According to r2SCAN, In5AlP4Sb2 (space group Pmm2) has an average electron effective mass of 0.07 m_e.

According to r2SCAN, orthorhombic ordered La2S0.5Se2.5 (space group Immm) (remark: doubtful) has a directional harmonic mean hole mass ⟨1/m_h*⟩⁻¹ of 0.777 m_e.